Computed values

Compound, Space group, System, Theory, Result
tetragonal Ta2Be, #140, (211) surface, r²SCAN, E_surf 2.90 J/m2
Ba3PtN, P21/c, (100) surface, r2SCAN+rVV10, electron work function 2.44 eV
monoclinic TlAlS2, #15, -, r²SCAN, ΔE_f -1.03 eV atom⁻¹
trigonal In2Ga2Sn5S16, #164, -, HSE06+D3, calculated band-gap energy 0.44 eV
Y2MgGa2, P4/mbm, -, r²SCAN, net magnetization 0.00 μB/atom
HgSn7F32, P4/mmm, -, HSE06, calculated band-gap energy 1.70 eV
"GaAs:Be ([Be] = 10^17.4 cm⁻³, growth temperature 600 °C, anion share 0.5)", -, -, our DFT code (r2SCAN), log₁₀ of the valence-band hole concentration in cm⁻³ 17.36; dopant chemical potential relative to saturation -1.07 eV
rhombohedral NaLuS2, #166, -, HSE06, calculated direct gap E_g^dir 4.34 eV
"Be/Se-codoped AlAs (20% InAs, N_Be = 10^20.4 cm⁻³, N_Se = 10^19.7 cm⁻³, T_growth = 900 °C, anion share = 0.65)", -, -, VASP (PBEsol with hybrid band edges), log₁₀ of the valence-band hole concentration in cm⁻³ 18.88; acceptor ionization energy 0.0581 eV; log10(compensating charge concentration [cm^-3]) 19.94; dopant chemical potential relative to saturation 0.108 eV
"Al-doped 4H-SiC (N_Al = 10^18 cm⁻³, T_growth = 1850 °C, anion share = 1)", -, -, VASP (PBEsol), log₁₀ of the valence-band hole concentration in cm⁻³ 17.45; log10(compensating charge concentration [cm^-3]) 13.53; solid solubility as log10(atoms/cm³) 20.38; dopant chemical potential relative to saturation -1.48 eV
"HfO2: monoclinic HfO2 with 1 N and 1 O added, in charge state −1, structure 97fe2a", -, -, our DFT code (PBEsol), E_rel (start = 0) -1.17 eV
fourfold-coordinated vacancy adjacent to Al and Mg in Y2O3 at Δμ(O) = −4 eV, -, -, "VASP (PBEsol, Makov-Payne)", trap depth E_t for the first electron 0.834 eV; U_eff 0.299 eV
cubic ScPt2Al, #225, (111) surface, r²SCAN, E_surf 1.47 J/m2
monoclinic Sr2YSbO6, #12, -, r²SCAN, calculated band-gap energy 4.73 eV
TlMgCl3, Pnma, -, r2SCAN+rVV10, volume 24.2 Å3/atom
platinum on rhenium on ruthenium (0001) at a temperature of 0 °C, -, -, RPBE, minimum exchange energy with the second layer 0.27 eV
cubic TaRu3C, #221, -, r²SCAN, ΔE_f -0.08 eV atom⁻¹
rhombohedral UHfN2, #166, -, r²SCAN, theoretical density 14.11 g/cm³; E_hull (compound itself excluded from the hull) -43 meV atom⁻¹; crystal binding energy relative to isolated atoms 7.14 eV atom⁻¹; density of states at the Fermi level 0.33 per eV per atom
tetragonal LuUSi, #129, -, r²SCAN, ΔE_f -0.52 eV atom⁻¹
tetragonal Y2O2Te, #139, (001) surface, r2SCAN+rVV10, E_surf 0.89 J/m2
tetragonal Ba3Ga2O5Br2, #139, -, r2SCAN+rVV10, net magnetization 0.00 μB/atom
monoclinic LiRhF4, #14, -, r²SCAN, theoretical density 4.70 g/cm³; E_hull (compound itself excluded from the hull) 13 meV atom⁻¹; crystal binding energy relative to isolated atoms 4.02 eV atom⁻¹
"Si: silicon with 2 C, 1 N and 1 H added, and 1 Si removed, structure 0039e0", -, -, our DFT code (PBEsol), E_rel (start = 0) -3.94 eV
monoclinic K2SrBr3Cl, #5, -, HSE06, calculated direct gap E_g^dir 5.57 eV